Computed values

crystal, space group, system, theory, remark, work function [eV], measured
TiIrAl2, -, "(100) film, about 8 Å thick, with Pt for the outermost Al", DFT (PBEsol), -, 4.76, -
tetragonal Pd3NbMg2(101) surface, P4/mmm, film thickness 11.3 Å, hybrid DFT (HSE06), -, 3.93, -
orthorhombic MoTaS4, Pmma, "two-dimensional crystal, 1L nanosheet", HISS+SOC, -, 6.32, -
tetragonal MnTa2(001) surface, I4/mmm, film thickness 4.8 Å, MS-B86bl, -, 3.77, -
W2MoGe2Si4, I4mm, "(110) surface, 4.6 Å film", rev-vdW-DF2, -, 4.69, -
VNi2Te3, P21/m, "sheet, 2 layers", r2SCAN+D3(BJ), -, 4.69, -
Sn6Au2Pd, -, "(100)-oriented slab, with a thickness of about 10 Å, orientation given in the ordered crystal's own axes", DFT (PBEsol), -, 4.42, -
tetragonal Al2Ti2Hf(100) surface, P4/mbm, film thickness 11.1 Å, r2SCAN+SOC, -, 3.92, -
ZnPd2Ba6, -, "(11-20)-oriented slab, thickness t ≈ 8 Å (ordered-cell indices), Sr substitution at the outermost Ba sites", vdW-DF3-opt2, -, 2.63, -
SrBa, -, "(10-10)-oriented slab, roughly 11 angstroms thick", DFT (r2SCAN), -, 2.45, -
rhombohedral SnPbPo2(11-20) surface, R-3m, film thickness 6.9 Å, hybrid DFT (HSE06), -, 4.43, -
CoSmGe, -, "(100)-oriented slab, about 11 Å thick, with silicon in place of the outermost germanium", DFT (PBEsol), doubtful, 4.38, -
orthorhombic NiPdTe(010) surface, Pnma, film thickness 9.4 Å, TM, -, 4.65, -
monoclinic Pd5V2(100) surface, C2/c, film thickness 12.1 Å, DFT (r2SCAN), -, 4.35, -
tetragonal In5TiSc4(110) surface, P4/mmm, film thickness 6.6 Å, DFT (LDA), -, 3.65, -
orthorhombic AlAg(001) surface, Pmmn, film thickness 18.9 Å, TM, -, 4.09, -
PdCo3SiGe3, Cm, "(010) surface, 7.1 Å film", hybrid DFT (HSE06), -, 4.77, -
tetragonal GaRhSr(100) surface, P4/nmm, film thickness 8.7 Å, optB88-vdW, -, 2.65, -
chromium monoboride, -, "(100)-oriented slab, about 9 Å thick, with molybdenum in place of the outermost chromium", DFT (PBEsol), -, 4.64, -
tetragonal La2AsSb(110) surface, P4/mmm, film thickness 15.7 Å, hybrid DFT (HSE06), -, 3.98, -
La5P4Sb, C2/m, "(100) surface, 18.6 Å film", r2SCAN+SOC, -, 2.80, -
CuAl2-type iron digermanide(100) surface, -, film thickness 8.7 Å, hybrid DFT (HSE06), -, 4.84, -
tetragonal Ru5Zr4Sc(110) surface, P4/mmm, film thickness 9.1 Å, vdW-DF-cx, -, 3.84, -
cubic Au2ScMg(110) surface, Fm-3m, film thickness 11.7 Å, DFT (r2SCAN), -, 3.88, -
tetragonal IrTa(100) surface, I41/amd, film thickness 9.7 Å, DFT (PBEsol), -, 4.61, -
monoclinic Sc5MgSe6(010) surface, C2/m, film thickness 5.7 Å, DFT (PBEsol), -, 3.07, -
YMg5Ba4, -, "(110)-oriented slab, with a thickness of about 12 Å, orientation given in the ordered crystal's own axes", DFT (PBEsol), -, 2.63, -
monoclinic Ag4AuPd(010) surface, C2/m, film thickness 6.1 Å, DFT (r2SCAN), doubtful, 4.47, -
Mo3Ti, -, "(010)-oriented slab, ~9 Å slab cut parallel to {110} of the cubic parent structure, with Ta occupying the outermost Ti sites", HSE12s+SOC, -, 4.69, -
bcc iron(110) surface, Im-3m, film thickness 7.9 Å, DFT (PBEsol), -, 4.96, "work function 5 eV (single crystal, (110) face, clean surface)"
Y2HfGa2, P4/mbm, "(100) surface, 10.9 Å film", HSE12s, -, 3.14, -
tetragonal Cu2CoSc3(110) surface, P4/mmm, film thickness 8.9 Å, hybrid DFT (HSE06), -, 3.64, -